Relaxed structures from a DFT study of interstitial H at the (011) twin boundary in monoclinic HfO2

They can include metastable forms and reference structures, such as a clean host or a free molecule. Learned potentials proposed many of the starting structures, and made any amorphous part.

A periodic cell (HHf80O160, charge +1), relaxed in r2SCAN:
241
Lattice="-3.3708 10.3634 -10.4455 3.3708 10.3634 10.4455 14.469 0 5.2227" pbc="T T T"
Hf -2.335 10.816 -9.225
O -1.665 11.33 -7.207
Hf 5.204 10.32 -6.954
Hf 0.123 10.312 -6.949
O -1.071 13.955 -6.265
O -1.08 8.799 -6.226
O 4.045 8.8 -6.244
O 0.738 6.607 -5.537
O 0.738 11.781 -5.54
O 5.859 11.778 -5.531
O 1.237 9.275 -5.314
O 6.365 9.269 -5.314
O 3.047 7.088 -4.611
O 3.046 12.263 -4.61
Hf -0.324 8.164 -4.323
Hf 4.774 8.16 -4.34
Hf -0.345 13.33 -4.343
Hf 4.771 13.34 -4.335
Hf 1.876 5.571 -3.905
Hf 7 10.739 -3.906
Hf 1.88 10.751 -3.898
O 8.805 9.65 -3.584
O 3.609 9.675 -3.63
O 3.596 14.855 -3.631
O 0.302 6.687 -2.922
O 5.413 6.689 -2.93
O 0.301 11.864 -2.928
O 5.435 11.86 -2.936
O 10.552 11.866 -2.95
O 0.296 17.049 -2.928
O 0.798 4.025 -2.713
O 0.801 9.198 -2.703
O 5.927 9.198 -2.705
O 0.79 14.375 -2.706
O 5.901 14.38 -2.701
O 11.231 9.347 -2.498
O 2.611 6.214 -2
O 7.728 6.229 -2.015
H 11.879 9.893 -1.959
O 2.615 11.395 -2
O 7.717 11.396 -1.998
O 2.6 16.575 -1.996
Hf 4.338 5.145 -1.731
Hf 4.34 10.316 -1.727
Hf 9.39 10.341 -1.674
Hf 4.329 15.501 -1.727
Hf 1.448 2.573 -1.321
Hf 1.441 7.727 -1.286
Hf 6.546 7.724 -1.285
Hf 1.436 12.907 -1.292
Hf 6.538 12.922 -1.286
Hf 11.658 12.915 -1.296
Hf 1.439 18.085 -1.292
Hf 11.689 7.635 -1.21
O 3.179 3.627 -1.028
O 3.169 8.803 -1.019
O 8.271 8.807 -0.997
O 3.161 13.984 -1.021
O 8.275 13.98 -1.019
O 4.979 6.612 -0.315
O 10.09 6.581 -0.289
O 4.975 11.793 -0.319
O 10.088 11.792 -0.316
O 4.969 16.973 -0.314
O 0.363 4.1 -0.097
O 5.484 4.105 -0.095
O 0.36 9.281 -0.093
O 5.475 9.281 -0.091
O 10.572 9.267 -0.051
O 0.359 14.464 -0.091
O 5.471 14.46 -0.094
O 10.587 14.451 -0.099
O 0.325 19.643 -0.05
O 2.187 1.946 0.605
O 12.42 7.049 0.638
O 2.174 7.088 0.616
O 7.29 7.077 0.611
O 2.169 12.268 0.613
O 7.289 12.257 0.608
O 12.397 12.255 0.607
O 7.279 17.449 0.611
O 2.163 17.456 0.619
Hf 3.927 2.999 0.883
Hf 9.009 2.974 0.888
Hf 3.9 8.163 0.888
Hf 9.01 8.158 0.913
Hf 3.893 13.34 0.883
Hf 9.008 13.342 0.887
Hf 3.895 18.527 0.883
Hf 1.005 5.572 1.32
Hf 6.12 5.573 1.326
Hf 11.229 10.746 1.338
Hf 1 10.753 1.322
Hf 6.111 10.751 1.325
Hf 1.002 15.935 1.324
Hf 6.109 15.935 1.316
Hf 11.226 15.928 1.311
Hf 11.217 5.539 1.351
O 2.739 4.503 1.583
O 7.845 4.492 1.598
O 12.949 4.478 1.605
O 2.727 9.679 1.59
O 7.837 9.67 1.603
O 12.952 9.661 1.602
O 2.726 14.865 1.586
O 7.834 14.853 1.588
O 12.953 14.851 1.577
O 2.74 20.066 1.572
O 4.537 1.509 2.299
O 9.654 1.506 2.298
O 4.543 6.687 2.299
O 9.655 6.684 2.314
O 4.539 11.869 2.293
O 9.654 11.867 2.298
O 9.645 17.048 2.287
O 4.537 17.052 2.298
O 5.044 4.018 2.519
O 10.149 4.012 2.529
O 5.034 9.198 2.523
O 10.144 9.197 2.542
O 5.035 14.376 2.515
O 10.146 14.379 2.516
O 5.038 19.559 2.521
O 6.849 1.029 3.222
O 1.734 6.202 3.229
O 6.852 6.213 3.229
O 11.961 6.203 3.24
O 1.732 11.393 3.225
O 6.848 11.392 3.225
O 11.965 11.391 3.231
O 1.737 16.545 3.238
O 6.845 16.57 3.221
O 11.959 16.57 3.21
Hf 3.463 5.135 3.493
Hf 8.573 5.135 3.506
Hf 13.69 5.138 3.5
Hf 3.457 10.316 3.496
Hf 8.573 10.315 3.507
Hf 13.693 10.314 3.502
Hf 3.482 15.489 3.497
Hf 8.568 15.488 3.491
Hf 13.686 15.49 3.482
Hf 5.681 2.546 3.934
Hf 10.794 2.539 3.937
Hf 5.675 7.726 3.937
Hf 10.792 7.725 3.946
Hf 5.675 12.901 3.929
Hf 10.789 12.906 3.932
Hf 5.686 18.084 3.932
Hf 10.758 18.075 3.893
O 7.408 3.615 4.208
O 12.518 3.618 4.209
O 2.292 8.795 4.199
O 7.401 8.802 4.211
O 12.519 8.8 4.208
O 2.294 13.981 4.197
O 7.402 13.977 4.202
O 12.517 13.983 4.198
O 12.501 19.153 4.169
O 14.354 1.442 4.873
O 4.102 6.603 4.908
O 9.217 6.602 4.919
O 14.335 6.61 4.911
O 4.105 11.787 4.903
O 9.218 11.788 4.911
O 14.33 11.793 4.908
O 9.207 16.964 4.9
O 14.324 16.962 4.902
O 4.596 4.092 5.128
O 9.717 4.088 5.138
O 4.596 9.275 5.138
O 9.71 9.276 5.141
O 4.602 14.46 5.127
O 9.71 14.455 5.127
O 11.551 1.871 5.832
O 6.409 7.082 5.84
O 11.528 7.084 5.846
O 6.409 12.264 5.839
O 11.524 12.275 5.839
O 11.511 17.425 5.794
Hf 13.194 18.469 6.026
Hf 13.257 2.986 6.106
Hf 3.023 8.155 6.106
Hf 8.136 8.159 6.113
Hf 13.256 8.161 6.109
Hf 3.024 13.339 6.099
Hf 8.135 13.336 6.106
Hf 13.253 13.346 6.103
Hf 5.238 5.565 6.54
Hf 10.353 5.57 6.547
Hf 5.239 10.748 6.542
Hf 10.356 10.751 6.545
Hf 10.337 15.916 6.539
O 12.078 4.484 6.817
O 6.964 9.674 6.821
O 12.085 9.681 6.812
O 6.974 14.86 6.81
O 12.087 14.876 6.809
O 8.78 6.688 7.524
O 13.897 6.687 7.52
O 3.669 11.872 7.507
O 8.779 11.871 7.522
O 13.898 11.885 7.52
O 13.915 17.157 7.535
O 14.392 4.019 7.739
O 9.275 9.201 7.746
O 14.391 9.201 7.74
O 9.284 14.383 7.738
O 14.382 14.41 7.746
O 4.158 9.199 7.758
O 11.088 6.208 8.45
O 11.092 11.397 8.447
O 5.971 11.394 8.454
Hf 12.815 5.136 8.716
Hf 7.703 10.319 8.719
Hf 12.818 10.318 8.715
Hf 12.8 15.494 8.723
Hf 9.916 7.726 9.152
Hf 15.032 7.725 9.152
Hf 9.917 12.905 9.15
Hf 15.031 12.913 9.153
O 6.524 8.805 9.427
O 11.644 8.803 9.421
O 11.643 13.993 9.426
O 13.458 6.603 10.128
O 8.347 11.795 10.131
O 13.457 11.788 10.129
O 13.954 9.277 10.348
O 8.836 9.281 10.353
O 13.954 14.448 10.361
O 15.765 7.085 11.057
O 10.654 12.267 11.054
O 15.767 12.265 11.05
Hf 12.376 8.162 11.318
Hf 9.485 10.752 11.761
Hf 14.595 10.751 11.755
O 11.208 9.678 12.033
O 16.327 9.681 12.027
O 13.512 9.198 12.954
O 15.334 11.392 13.661
Hf 17.054 10.323 13.927

A periodic cell (HHf80O160, charge +1), relaxed in r2SCAN:
241
Lattice="-3.3708 10.3634 -10.4455 3.3708 10.3634 10.4455 14.469 0 5.2227" pbc="T T T"
Hf -2.604 10.461 -9.232
H -1.125 12.013 -7.548
O 3.244 11.124 -7.275
O -1.716 11.278 -7.307
Hf -0.013 9.961 -6.975
Hf 4.985 10.057 -7.001
O -1.317 8.601 -6.269
O -1.318 13.686 -6.323
O 0.518 11.497 -5.594
O 5.63 11.527 -5.588
O 1.034 8.989 -5.359
O 6.127 9.018 -5.363
O 0.985 14.183 -5.375
O 2.836 6.806 -4.661
O 2.821 12.003 -4.663
O 7.946 11.997 -4.66
Hf -0.565 7.895 -4.373
Hf 4.556 7.898 -4.386
Hf -0.574 13.066 -4.39
Hf 4.549 13.079 -4.389
Hf 6.765 10.49 -3.952
Hf 1.648 5.302 -3.948
Hf 1.66 10.489 -3.942
O 3.38 9.408 -3.678
O 8.507 9.419 -3.678
O 3.371 14.589 -3.686
O 0.076 6.426 -2.972
O 5.193 6.427 -2.975
O 0.074 11.606 -2.982
O 5.195 11.606 -2.978
O 0.073 16.783 -2.984
O 10.374 11.61 -2.944
O 0.572 8.937 -2.754
O 5.693 8.939 -2.753
O 0.566 14.114 -2.76
O 5.682 14.119 -2.756
O 0.572 3.756 -2.747
O 10.834 8.971 -2.747
O 2.387 5.953 -2.05
O 2.388 11.134 -2.052
O 7.509 11.141 -2.052
O 2.384 16.313 -2.061
O 7.501 5.952 -2.05
Hf 4.116 4.882 -1.786
Hf 9.219 10.05 -1.774
Hf 4.115 10.053 -1.774
Hf 4.109 15.236 -1.783
Hf 1.214 17.819 -1.356
Hf 1.213 2.286 -1.341
Hf 1.214 7.464 -1.337
Hf 6.328 7.464 -1.341
Hf 11.443 7.47 -1.34
Hf 1.214 12.648 -1.341
Hf 6.324 12.649 -1.343
Hf 11.321 12.733 -1.276
O 2.94 3.364 -1.073
O 2.939 8.543 -1.067
O 8.058 8.54 -1.071
O 2.938 13.726 -1.069
O 8.058 13.722 -1.065
O 4.755 6.349 -0.366
O 9.876 6.354 -0.368
O 4.753 11.528 -0.368
O 9.841 11.529 -0.353
O 4.747 16.712 -0.37
O 5.258 3.845 -0.156
O 0.139 19.378 -0.153
O 0.135 3.827 -0.129
O 0.135 9.016 -0.142
O 5.25 9.017 -0.143
O 10.363 9.023 -0.141
O 0.137 14.201 -0.145
O 5.249 14.2 -0.146
O 10.35 14.201 -0.13
O 12.163 11.988 0.543
O 1.951 17.179 0.547
O 1.963 1.625 0.569
O 1.951 6.817 0.565
O 7.066 6.825 0.562
O 12.188 6.82 0.553
O 1.95 12.004 0.56
O 7.049 12.008 0.568
O 7.056 17.188 0.563
Hf 3.702 2.729 0.8
Hf 8.795 2.721 0.832
Hf 3.676 7.898 0.835
Hf 8.79 7.9 0.837
Hf 3.674 13.08 0.834
Hf 3.669 18.254 0.824
Hf 8.757 13.077 0.859
Hf 0.777 5.311 1.271
Hf 5.897 5.312 1.268
Hf 11.008 5.309 1.27
Hf 0.778 10.49 1.27
Hf 5.885 10.484 1.273
Hf 11 10.481 1.287
Hf 0.779 15.672 1.269
Hf 5.885 15.67 1.265
Hf 11.005 15.685 1.284
O 2.498 4.212 1.541
O 7.621 4.233 1.538
O 12.731 4.23 1.548
O 2.503 9.412 1.541
O 7.618 9.415 1.54
O 2.501 14.595 1.544
O 7.613 14.599 1.544
O 12.723 14.581 1.531
O 12.725 9.403 1.557
O 2.5 19.76 1.582
O 4.294 1.241 2.248
O 4.312 6.417 2.245
O 9.434 6.426 2.244
O 4.315 11.606 2.246
O 4.322 16.788 2.245
O 9.427 11.608 2.254
O 9.43 16.793 2.25
O 4.816 3.749 2.457
O 9.931 3.756 2.469
O 4.811 8.932 2.467
O 9.924 8.937 2.473
O 4.811 14.119 2.469
O 9.923 14.118 2.472
O 4.846 19.28 2.472
O 9.923 19.303 2.469
O 1.508 5.938 3.177
O 6.626 5.949 3.17
O 11.744 5.954 3.171
O 1.514 11.134 3.173
O 6.623 11.129 3.175
O 11.743 11.136 3.174
O 1.528 16.34 3.165
O 6.635 16.297 3.171
O 11.743 16.315 3.171
Hf 3.238 4.87 3.436
Hf 8.354 4.874 3.441
Hf 13.465 4.874 3.449
Hf 3.238 10.055 3.444
Hf 8.347 10.054 3.45
Hf 3.24 15.237 3.446
Hf 13.469 15.232 3.442
Hf 13.467 10.054 3.451
Hf 8.363 15.231 3.452
Hf 5.462 2.284 3.881
Hf 10.569 2.284 3.88
Hf 5.452 7.461 3.881
Hf 10.568 7.465 3.884
Hf 5.454 12.645 3.882
Hf 10.569 12.646 3.886
Hf 5.487 17.791 3.889
Hf 10.567 17.832 3.881
O 7.182 3.357 4.149
O 2.068 8.535 4.149
O 12.298 3.358 4.164
O 7.177 8.539 4.153
O 12.292 8.544 4.158
O 2.064 13.731 4.156
O 7.185 13.718 4.15
O 12.295 13.724 4.152
O 7.193 18.898 4.153
O 12.297 18.904 4.151
O 14.112 1.155 4.862
O 3.879 6.336 4.853
O 8.993 6.345 4.854
O 14.111 6.342 4.861
O 3.88 11.527 4.858
O 8.996 11.526 4.86
O 14.111 11.53 4.856
O 3.885 16.711 4.86
O 9.003 16.708 4.86
O 14.108 16.711 4.852
O 9.489 3.833 5.078
O 4.375 9.015 5.078
O 9.486 9.014 5.083
O 4.377 14.198 5.083
O 9.493 14.198 5.082
O 6.186 6.818 5.782
O 11.303 6.819 5.784
O 6.19 12.002 5.785
O 11.305 12.006 5.787
O 11.308 17.19 5.785
Hf 13.028 2.721 6.063
Hf 2.805 7.897 6.051
Hf 7.91 7.899 6.055
Hf 13.029 7.901 6.057
Hf 2.802 13.08 6.056
Hf 7.916 13.077 6.055
Hf 13.033 13.081 6.056
Hf 13.028 18.257 6.051
Hf 5.015 5.301 6.485
Hf 10.12 5.311 6.483
Hf 5.016 10.49 6.49
Hf 10.132 10.488 6.491
Hf 10.138 15.669 6.493
O 11.849 4.233 6.763
O 6.74 9.411 6.767
O 11.858 9.412 6.766
O 6.746 14.592 6.765
O 11.867 14.601 6.762
O 8.552 6.428 7.465
O 13.669 6.43 7.471
O 3.445 11.61 7.471
O 8.56 11.609 7.467
O 13.674 11.612 7.469
O 13.679 16.808 7.471
O 14.143 3.775 7.705
O 3.937 8.933 7.686
O 9.049 8.94 7.693
O 14.168 8.939 7.692
O 9.059 14.121 7.686
O 14.172 14.128 7.692
O 10.852 5.958 8.391
O 5.752 11.136 8.397
O 10.869 11.131 8.396
Hf 12.563 4.902 8.663
Hf 7.479 10.06 8.664
Hf 12.596 10.055 8.666
Hf 12.598 15.241 8.668
Hf 9.687 7.475 9.104
Hf 14.809 7.466 9.104
Hf 14.811 12.648 9.102
Hf 9.708 12.651 9.091
O 11.42 8.541 9.376
O 6.301 8.551 9.382
O 11.431 13.724 9.371
O 13.233 6.344 10.085
O 8.132 11.536 10.074
O 13.237 11.529 10.08
O 8.611 9.023 10.306
O 13.73 9.015 10.302
O 13.735 14.203 10.304
O 15.544 6.822 11.007
O 10.434 12.012 11.006
O 15.546 12.004 11.005
Hf 12.155 7.899 11.278
Hf 9.274 10.499 11.702
Hf 14.371 10.491 11.71
O 10.99 9.421 11.981
O 16.098 9.412 11.981
O 12.799 11.61 12.692
O 15.111 11.135 13.613
Hf 16.83 10.054 13.874

A periodic cell (HHf80O160, charge +1), relaxed in r2SCAN:
241
Lattice="-3.3708 10.3634 -10.4455 3.3708 10.3634 10.4455 14.469 0 5.2227" pbc="T T T"
Hf -2.278 10.413 -9.053
O -1.674 11.095 -7.166
O 3.533 11.085 -7.124
Hf 0.136 10.028 -6.854
Hf 5.263 10.007 -6.853
O -1.03 8.516 -6.154
O -1.015 13.681 -6.132
O 0.78 11.485 -5.445
O 5.917 11.48 -5.439
O 1.283 8.982 -5.225
O 6.409 8.973 -5.213
O 1.295 14.151 -5.211
O 3.106 6.785 -4.515
O 3.106 11.954 -4.51
O 8.25 11.956 -4.542
Hf -0.276 7.859 -4.248
Hf 4.835 7.855 -4.24
Hf -0.268 13.039 -4.223
Hf 4.836 13.03 -4.237
Hf 1.944 5.262 -3.816
Hf 1.938 10.441 -3.801
Hf 7.069 10.44 -3.813
Hf 1.94 15.625 -3.801
O 8.764 9.322 -3.478
O 3.668 9.369 -3.529
O 3.668 14.546 -3.531
O 0.368 6.388 -2.841
O 5.467 6.38 -2.825
O 0.37 11.561 -2.826
O 5.521 11.552 -2.821
O 10.342 11.653 -2.77
O 0.367 16.743 -2.826
O 0.863 3.709 -2.626
O 0.861 8.893 -2.608
O 5.985 8.895 -2.595
O 11.081 8.92 -2.584
H 9.365 11.782 -2.553
O 0.86 14.072 -2.6
O 5.977 14.07 -2.605
O 2.665 5.901 -1.902
O 7.783 5.912 -1.901
O 2.681 11.088 -1.902
O 7.895 11.15 -1.939
O 2.673 16.261 -1.895
Hf 4.39 4.822 -1.631
Hf 4.403 10.008 -1.625
Hf 4.401 15.188 -1.627
Hf 9.505 9.87 -1.537
Hf 1.506 2.237 -1.208
Hf 1.509 7.428 -1.193
Hf 6.576 7.393 -1.186
Hf 11.739 7.395 -1.185
Hf 1.506 12.599 -1.188
Hf 6.622 12.608 -1.19
Hf 1.502 17.777 -1.196
Hf 11.731 12.643 -1.138
O 3.226 3.304 -0.927
O 3.235 8.496 -0.919
O 8.3 8.468 -0.873
O 3.236 13.672 -0.921
O 8.36 13.673 -0.928
O -0.07 6.317 -0.225
O 5.026 6.291 -0.212
O 10.149 6.29 -0.207
O 10.167 11.438 -0.2
O -0.07 11.485 -0.216
O 5.055 11.48 -0.22
O 5.039 16.662 -0.213
O 0.435 3.825 -0.04
O 5.528 3.784 0.01
O 10.638 8.922 0.041
O 0.427 8.977 0.005
O 5.536 8.966 0.015
O 5.551 14.147 0.001
O 10.651 14.148 0.008
O 0.426 14.152 0.008
O 0.419 19.328 0.01
O 2.221 1.602 0.712
O 2.239 6.787 0.712
O 7.335 6.755 0.723
O 12.473 6.768 0.697
O 7.364 11.939 0.697
O 2.243 11.956 0.712
O 12.469 11.96 0.721
O 2.233 17.148 0.717
O 7.354 17.133 0.709
Hf 3.958 2.671 0.983
Hf 9.07 2.669 0.98
Hf 9.059 7.817 1.028
Hf 3.965 7.857 0.993
Hf 3.968 13.032 0.982
Hf 9.076 13.026 0.99
Hf 3.97 18.201 0.975
Hf 6.169 5.247 1.429
Hf 1.078 5.277 1.418
Hf 11.29 5.255 1.415
Hf 1.066 10.446 1.422
Hf 6.18 10.438 1.426
Hf 11.29 10.436 1.435
Hf 1.067 15.621 1.418
Hf 6.184 15.621 1.42
Hf 11.294 15.631 1.425
O 2.795 4.19 1.689
O 7.896 4.174 1.703
O 13.024 4.196 1.669
O 2.793 9.368 1.694
O 7.904 9.355 1.703
O 13.018 9.363 1.692
O 7.905 14.536 1.693
O 13.018 14.547 1.694
O 2.798 14.551 1.683
O 2.782 19.752 1.657
O 4.584 1.198 2.398
O 4.603 6.378 2.402
O 9.715 6.367 2.41
O 4.609 11.56 2.394
O 9.718 11.56 2.404
O 4.612 16.743 2.391
O 9.719 16.744 2.396
O 5.095 3.703 2.625
O 10.212 3.71 2.614
O 5.101 8.89 2.625
O 10.211 8.886 2.634
O 5.105 14.07 2.612
O 10.216 14.073 2.619
O 5.061 19.263 2.623
O 10.208 19.258 2.619
O 1.804 5.907 3.322
O 6.909 5.897 3.334
O 12.039 5.926 3.302
O 1.802 11.086 3.323
O 6.918 11.088 3.323
O 12.031 11.089 3.322
O 1.808 16.264 3.319
O 6.916 16.269 3.321
O 12.034 16.279 3.318
Hf 3.532 4.836 3.598
Hf 8.635 4.822 3.601
Hf 13.775 4.869 3.551
Hf 3.526 10.011 3.598
Hf 8.641 10.009 3.606
Hf 13.758 10.012 3.598
Hf 3.535 15.186 3.59
Hf 8.641 15.189 3.597
Hf 13.755 15.191 3.597
Hf 5.74 2.236 4.034
Hf 10.838 2.232 4.015
Hf 5.743 7.419 4.037
Hf 10.861 7.42 4.041
Hf 5.745 12.6 4.031
Hf 10.857 12.602 4.035
Hf 5.74 17.785 4.026
Hf 10.852 17.782 4.029
O 7.469 3.304 4.31
O 12.568 3.355 4.261
O 2.356 8.497 4.307
O 7.469 8.493 4.308
O 12.581 8.505 4.309
O 2.36 13.674 4.293
O 7.47 13.676 4.303
O 12.581 13.682 4.306
O 7.465 18.863 4.305
O 12.569 18.878 4.319
O 14.395 1.127 5.033
O 4.17 6.299 5.011
O 9.282 6.298 5.013
O 4.171 11.482 5.008
O 9.284 11.484 5.013
O 4.171 16.67 4.997
O 9.282 16.667 5.008
O 14.397 16.662 5.008
O 9.778 3.785 5.23
O 4.664 8.97 5.235
O 9.777 8.971 5.238
O 4.668 14.156 5.218
O 9.778 14.154 5.231
O 6.478 6.778 5.942
O 11.596 6.774 5.934
O 6.476 11.959 5.938
O 11.595 11.957 5.934
O 11.597 17.126 5.924
Hf 13.317 2.774 6.087
Hf 3.092 7.852 6.209
Hf 8.204 7.855 6.211
Hf 13.322 7.858 6.205
Hf 3.094 13.034 6.196
Hf 8.206 13.031 6.207
Hf 13.319 13.035 6.207
Hf 13.311 18.205 6.203
Hf 10.407 5.271 6.639
Hf 5.306 10.441 6.643
Hf 10.422 10.445 6.646
Hf 10.418 15.622 6.643
O 12.145 4.2 6.898
O 7.033 9.37 6.915
O 12.146 9.367 6.917
O 12.143 14.547 6.919
O 7.035 14.552 6.908
O 8.847 6.38 7.623
O 13.965 6.381 7.615
O 3.731 11.563 7.624
O 8.845 11.561 7.623
O 13.962 11.565 7.619
O 13.965 16.755 7.625
O 14.471 3.706 7.812
O 4.224 8.892 7.848
O 9.342 8.89 7.846
O 14.457 8.892 7.841
O 9.339 14.073 7.843
O 14.455 14.079 7.841
O 11.16 5.902 8.543
O 11.157 11.089 8.547
O 6.039 11.079 8.552
Hf 12.89 4.837 8.806
Hf 7.771 10.006 8.819
Hf 12.883 10.011 8.817
Hf 12.876 15.187 8.819
Hf 9.989 7.418 9.255
Hf 15.1 7.423 9.256
Hf 9.979 12.597 9.255
Hf 15.098 12.601 9.252
O 6.6 8.488 9.522
O 11.712 8.495 9.527
O 11.702 13.681 9.53
O 13.527 6.294 10.227
O 8.405 11.478 10.234
O 13.524 11.48 10.231
O 8.908 8.966 10.457
O 14.02 8.968 10.454
O 14.017 14.147 10.451
O 15.836 6.775 11.156
O 10.716 11.952 11.157
O 15.836 11.957 11.153
Hf 12.446 7.853 11.429
Hf 9.542 10.444 11.866
Hf 14.662 10.445 11.861
O 11.263 9.359 12.141
O 16.384 9.363 12.146
O 13.084 11.561 12.841
O 15.404 11.102 13.757
Hf 17.119 10.013 14.039

A periodic cell (HHf80O160, charge +1), relaxed in r2SCAN:
241
Lattice="-3.3708 10.3634 -10.4455 3.3708 10.3634 10.4455 14.469 0 5.2227" pbc="T T T"
O -1.839 10.757 -9.102
O 0.47 10.281 -8.172
Hf -1.106 11.396 -7.199
Hf 1.116 8.807 -6.763
O 2.842 9.883 -6.489
O -0.456 7.687 -5.787
O -0.464 12.868 -5.79
O 0.033 10.355 -5.561
O 5.152 10.357 -5.562
O 1.853 8.165 -4.858
O 1.836 13.338 -4.863
Hf 3.58 9.24 -4.588
Hf 8.69 9.24 -4.588
Hf 0.692 6.645 -4.163
Hf 0.671 11.82 -4.15
Hf 5.793 11.829 -4.151
O 2.416 5.572 -3.884
O 2.404 10.755 -3.879
O 7.521 10.76 -3.883
O -0.884 7.76 -3.181
O 4.221 7.767 -3.175
O 9.333 7.768 -3.174
O -0.898 12.947 -3.179
O 4.217 12.951 -3.17
O 9.332 12.959 -3.179
O -0.387 5.087 -2.965
O 4.714 10.281 -2.953
O 9.828 10.28 -2.954
O -0.396 15.458 -2.955
O -0.405 10.272 -2.949
O 4.705 15.458 -2.939
O 1.417 7.283 -2.248
O 6.529 7.291 -2.249
O 11.643 7.293 -2.247
O 1.411 12.471 -2.246
O 6.528 12.473 -2.247
O 11.638 12.477 -2.25
Hf 3.15 6.211 -1.976
Hf 8.255 6.215 -1.976
Hf 3.139 11.396 -1.977
Hf 8.258 11.399 -1.98
Hf 3.111 16.581 -1.95
Hf 0.258 8.796 -1.552
Hf 0.251 3.62 -1.541
Hf 5.355 8.804 -1.545
Hf 10.469 8.805 -1.542
Hf 0.24 13.989 -1.544
Hf 5.36 13.974 -1.525
Hf 10.468 13.994 -1.547
O 1.976 4.698 -1.271
O 7.086 4.702 -1.261
O 1.974 9.874 -1.274
O 7.082 9.883 -1.274
O 12.193 9.884 -1.265
O 1.968 15.06 -1.265
O 7.078 15.078 -1.278
O 3.788 2.506 -0.565
O 3.783 7.685 -0.562
O 8.898 7.686 -0.56
O 3.785 12.866 -0.559
O 8.897 12.875 -0.57
O 3.782 18.051 -0.555
O 4.286 5.176 -0.34
O 9.395 5.176 -0.333
O 4.278 10.356 -0.339
O 9.39 10.362 -0.345
O 4.278 15.54 -0.337
O 9.39 15.544 -0.346
O 0.981 2.983 0.362
O 6.098 2.978 0.363
O 0.97 8.172 0.362
O 6.095 8.16 0.359
O 11.205 8.16 0.365
O 6.098 13.344 0.362
O 11.208 13.346 0.353
O 0.989 13.362 0.363
O 0.978 18.53 0.366
O 6.098 18.524 0.366
Hf 2.709 4.058 0.632
Hf 7.82 4.058 0.641
Hf 2.71 9.239 0.636
Hf 7.814 9.241 0.62
Hf 12.932 9.235 0.633
Hf 2.717 14.427 0.644
Hf 7.824 14.426 0.633
Hf 12.933 14.423 0.631
Hf 2.702 19.605 0.641
Hf 4.923 1.467 1.075
Hf 4.924 6.648 1.071
Hf 10.037 6.646 1.073
Hf 4.922 11.827 1.072
Hf 10.037 11.84 1.058
Hf 4.924 17.013 1.078
Hf 10.037 17.011 1.073
O 1.536 5.576 1.34
O 11.764 5.569 1.34
O 11.754 10.745 1.35
O 1.548 10.761 1.344
O 6.652 10.755 1.342
O 1.54 15.941 1.341
O 6.65 15.935 1.343
O 11.762 15.933 1.344
O 6.653 5.574 1.355
O 3.348 2.588 2.046
O 3.356 7.769 2.049
O 8.463 12.948 2.044
O 8.465 18.129 2.047
O 8.466 2.59 2.052
O 8.467 7.777 2.054
O 3.357 12.95 2.051
O 3.351 18.133 2.051
O 3.844 5.099 2.269
O 8.959 5.105 2.285
O 3.853 10.278 2.273
O 8.963 10.281 2.261
O 3.848 15.461 2.273
O 8.961 15.457 2.268
O 5.658 2.112 2.976
O 10.774 2.115 2.979
O 5.672 7.299 2.977
O 10.787 7.306 2.983
O 5.663 12.469 2.976
O 10.775 12.48 2.961
O 5.66 17.653 2.979
O 10.774 17.655 2.974
Hf 7.383 1.031 3.248
Hf 2.274 6.216 3.247
Hf 12.526 6.203 3.214
Hf 7.382 11.402 3.242
Hf 12.493 11.405 3.238
Hf 2.271 16.581 3.246
Hf 7.388 16.578 3.247
Hf 12.498 16.579 3.248
Hf 7.382 6.211 3.254
Hf 2.282 11.397 3.251
Hf 9.591 8.834 3.628
Hf 4.475 3.621 3.674
Hf 9.601 3.621 3.685
Hf 4.491 8.806 3.684
Hf 4.492 13.99 3.684
Hf 9.602 13.987 3.683
Hf 9.602 19.169 3.684
O 6.204 4.699 3.954
O 11.322 4.72 3.955
O 6.233 9.876 3.959
O 11.325 9.899 3.996
O 6.222 15.057 3.953
O 11.325 15.064 3.958
O 11.327 20.246 3.955
O 8.024 2.502 4.662
O 13.136 2.515 4.659
O 2.921 7.689 4.659
O 8.1 7.686 4.693
O 13.119 7.692 4.661
O 2.919 12.868 4.661
O 8.034 12.85 4.662
O 13.146 12.871 4.659
O 8.029 18.047 4.66
O 13.139 18.052 4.66
O 3.408 5.177 4.881
O 8.497 5.158 4.896
O 13.64 5.183 4.871
O 8.56 10.324 4.889
O 3.418 10.357 4.884
O 13.67 10.379 4.886
O 3.414 15.538 4.877
O 8.527 15.531 4.883
O 13.635 15.54 4.883
H 11.069 7.28 5.315
O 10.332 2.994 5.591
O 10.479 8.017 5.552
O 5.234 8.155 5.585
O 5.227 13.343 5.587
O 10.351 13.319 5.579
O 10.337 18.525 5.587
Hf 12.062 4.062 5.85
Hf 6.917 4.03 5.854
Hf 6.945 9.246 5.862
Hf 12.182 9.334 5.884
Hf 6.953 14.418 5.859
Hf 12.064 14.422 5.859
Hf 14.276 1.471 6.294
Hf 4.049 6.647 6.293
Hf 14.286 6.648 6.295
Hf 4.054 11.832 6.296
Hf 9.168 11.826 6.297
Hf 14.311 11.868 6.303
Hf 9.166 17.011 6.293
Hf 14.277 17.014 6.296
Hf 9.047 6.563 6.361
O 10.877 5.61 6.536
O 5.783 5.573 6.571
O 10.878 10.694 6.59
O 5.784 10.756 6.565
O 10.888 15.928 6.57
O 2.479 7.767 7.268
O 7.566 7.767 7.284
O 12.713 7.799 7.266
O 2.481 12.946 7.271
O 7.602 12.942 7.269
O 12.709 12.948 7.274
O 13.18 5.113 7.485
O 2.975 10.279 7.493
O 8.088 10.272 7.496
O 13.229 10.306 7.5
O 8.089 15.455 7.495
O 13.201 15.461 7.496
O 4.775 7.287 8.205
O 9.888 7.306 8.18
O 15.015 7.292 8.197
O 4.791 12.47 8.198
O 9.913 12.475 8.189
O 15.031 12.489 8.198
Hf 11.621 6.23 8.469
Hf 6.515 11.396 8.474
Hf 11.63 11.4 8.486
Hf 3.61 8.811 8.91
Hf 8.725 8.814 8.924
Hf 13.854 8.806 8.918
Hf 8.734 13.986 8.906
Hf 13.843 13.993 8.911
O 15.566 4.706 9.173
O 5.344 9.88 9.177
O 10.451 9.892 9.193
O 15.575 9.887 9.181
O 15.57 15.067 9.179
O 12.269 7.69 9.877
O 12.27 12.869 9.887
O 7.649 10.359 10.109
O 12.767 10.359 10.106
O 14.582 8.162 10.807
O 14.582 13.343 10.809
Hf 11.193 9.241 11.088
Hf 16.31 9.242 11.085
Hf 16.311 14.414 11.073
Hf 13.409 11.831 11.522
O 10.018 10.752 11.794
O 15.133 10.753 11.792
O 12.329 10.28 12.717
Hf 15.87 11.397 13.694
O 17.006 10.363 15.326
